Simulation summary

formula, space group, case, method, remark, result
adsorbate-free W (110) facet, -, "C atom (in CH3; bonded to 3 H, and to 3 W of the surface) of reacted SiMe2(NMe2)2 (split into C5H15N2Si (on W) and CH3 (on W)), surface coverage 0.88 nm⁻²", r²SCAN+rVV10, other products may be lower, shortest bond length C-H 1.11 Å; longest bond length C-H 1.12 Å; shortest bond length C-W (to the surface) 2.27 Å; longest bond length C-W (to the surface) 2.43 Å; height above the adsorbate-free surface's top heavy atom 1.7 Å
SiBr3 on the Si-terminated (021) facet of TiSi2 in the C49 structure (axis convention a < c < b), -, -, r²SCAN+rVV10//rev-vdW-DF2, "the same calculation in rev-vdW-DF2 missed its lab check; some starts fell apart, so it may be short-lived", "formation energy (against HBr(g), SiH4(g) and H2(g)) -3.39 eV"
zincite (ZnO), -, "H_i-V_Zn, charge +1, spin 1, about Cs symmetry, nucleus: Zn with 4 O at 1.94 to 2.02 Å, 2.02 Å from the atom with the most spin, mean of 2 alike", r²SCAN on HSE06 geometries, the isotropic part lacks core polarization, isotropic ⁶⁷Zn hyperfine coupling a -9.90 MHz; axial ⁶⁷Zn hyperfine coupling b (A∥ = a + 2b) 1.22 MHz
CaF2-type CoSi2, -, -, TASK, not checked against measurements, product ρλ of resistivity and mean free path (constant mean free path) 9.36 ×10⁻¹⁶ Ω m²
"Si(100)-(2×1), with one H on each dimer atom", -, "reaction Si-H* + HfCp(NMe2)3 → Si-Hf(C5H5)(NMe2)2* + HNMe2 (ligand exchange on a hydrogen-ended surface), 1.18 nm² cell", ωB97M-V//r²SCAN+rVV10, not checked against measurements, "adsorption energy before reaction (negative if bound) -0.81 eV; reaction energy (from the separated reactants to the separated products) -0.28 eV; reaction energy (from the separated reactants to the separated products, at the best site found) -0.34 eV; reaction energy (from the separated reactants to the adsorbed products, before desorption) -0.78 eV; desorption energy of the gaseous product 0.50 eV"
cubic Sc2O3, Ia-3, "C migration by the interstitial mechanism, path: the lowest for long-range travel, charge +4", HSE06, a rival form or path lies close; not checked against measurements, lowest principal value of the saddle's elastic dipole less the ground state's orientation average (positive if it expands the crystal) -9.0 eV; middle principal value of the saddle's elastic dipole less the ground state's orientation average (positive if it expands the crystal) 2.7 eV; highest principal value of the saddle's elastic dipole less the ground state's orientation average (positive if it expands the crystal) 3.4 eV
one CO2 molecule on free-standing monolayer h-BN with a triangular nine-atom hole (six B and three N) whose 9 rim atoms each carry one H, -, -, RPBE-D3(0) on r²SCAN+rVV10 geometries, r2SCAN+rVV10 missed its lab check on the few such cases measured, "adsorption energy (in its physisorption well, negative if bound) -0.280 eV"
amorphous InGaZnO4 of low density (5.24 g/cm³), -, "O atom (bonded to 2 In, 1 Ga and 1 Zn; 2.59 Å from the defect) at an O vacancy holding two H (charge 0; as two H on metals; the missing O was bonded to 2 In and 2 Zn; nearest metals In at 1.9 Å, In at 2.2 Å, Zn at 2.3 Å, Zn at 2.3 Å and Ga at 3.4 Å)", r²SCAN, not checked against measurements; a learned potential made the glass; with the core hole its sign may differ, initial-state O 1s binding-energy shift (relative to its element's mean in the defect-free film) 0.07 eV; initial-state O 1s binding-energy shift (relative to the same atom without the defect) 0.20 eV